First-principles data

Within DFT (r2SCAN), ordered Sn0.375Ge0.375Si0.25 in Pmm2, #25 is found to have an energy of formation of 0.11 eV per atom.

Within MS-B86bl, AlTaW4 in Cmmm is found to have an energy of formation of 0.02 eV per atom.

AgF6NaSn2 in R3, #146 was studied in r²SCAN+D3(BJ) (remark: doubtful: it includes the strain energy of another functional's geometry), where its energy of formation equals -2.32 eV per atom.

Al6TaW in C2/m, #12 was studied in hybrid DFT (HSE06) (remark: doubtful: it includes the strain energy of another functional's geometry), where its energy of formation equals -0.26 eV per atom.

Within hybrid DFT (HSE06), Sn2Zr in I4/mcm, #140 is found to have an energy of formation of -0.28 eV per atom.

Al2Ru3Si in Cmmm, #65 was studied in DFT (r2SCAN), where its energy of formation equals -0.77 eV per atom.

Within DFT (PBEsol), ordered Na0.75Li1.25S in Pm, #6 is found to have an energy of formation of -1.19 eV per atom.

Within hybrid DFT (HSE06), AgPd2Pt in P4/mmm, #123 is found to have an energy of formation of -0.04 eV per atom.

Within DFT (LDA), CsClF2 in Pnnm is found to have an energy of formation of -1.94 eV per atom.

Within r²SCAN-L, ordered Sn0.2Ge0.4Si0.4 in Imm2, #44 is found to have an energy of formation of 0.09 eV per atom.

Within DFT (r2SCAN), C2CuNa in P4/mmm, #123 is found to have an energy of formation of 0.22 eV per atom.

Within TM, AlLa3Mg2Y3Zn3 in Imm2, #44 (remark: doubtful: it includes the strain energy of another functional's geometry) is found to have an energy of formation of -0.21 eV per atom.